Computed values

zinc-blende gallium arsenide [No. 216], O<sub>As</sub>-V<sub>Ga</sub> associate, charge 0, spin 1, about Cs symmetry, nucleus: As with 4 Ga at 2.45 to 2.47 Å, 4.09 Å from the atom with the most spin, mean of 2 alike / HSE06 hybrid DFT (remark: the isotropic part lacks core polarization; in a test radical the isotropic part was over 25% off the all-electron value) / arsenic-75 hyperfine tensor eigenvalue with the smallest absolute value 0.05 MHz / principal HFCC A(⁷⁵As), intermediate in magnitude 0.31 MHz / largest-magnitude principal value of the ⁷⁵As hyperfine tensor 21.6 MHz
α-quartz silica [No. 154], As<sub>Si</sub>-V<sub>O</sub> associate, charge 0, spin 1/2, about C1 symmetry, nucleus: As with 3 O at 1.77 to 1.78 Å, part of the defect, 2.93 Å from the atom with the most spin / HSE06 hybrid DFT (remark: the isotropic part lacks core polarization; in a test radical the isotropic part was over 25% off the all-electron value) / arsenic-75 hyperfine tensor eigenvalue with the smallest absolute value 1630 MHz / principal HFCC A(⁷⁵As), intermediate in magnitude 1684 MHz / largest-magnitude principal value of the ⁷⁵As hyperfine tensor 1787 MHz